{"formula": "tetragonal MnGaSi", "sg": "I4/mmm, #139", "xc": "optB86b-vdW", "ΔH_f [eV/atom]": -0.25}
{"formula": "tetragonal BaSr2Y", "sg": "P4/mmm, #123", "xc": "MACE-MPA-0 (machine-learned potential)", "C44 [GPa]": 13.12, "Poisson's ratio (Hill)": 0.321, "polycrystalline longitudinal elastic wave velocity v_l [km/s]": 2.763, "transverse wave speed c_T in a polycrystalline solid [km/s]": 1.420, "Debye temperature from elastic constants [K]": 129.2}
{"formula": "monoclinic La2Y2PSbBi2", "sg": "P2/m, #10", "case": "(100) biaxial strain, ε = +1.2%", "xc": "GGA-PBEsol", "remark": "without LO-TO splitting", "highest-frequency Γ mode without LO–TO splitting [cm⁻¹]": 218}
{"formula": "monoclinic AuSbO4", "sg": "C2/c, #15", "xc": "r2SCAN meta-GGA", "ΔH_f [eV/atom]": -0.80}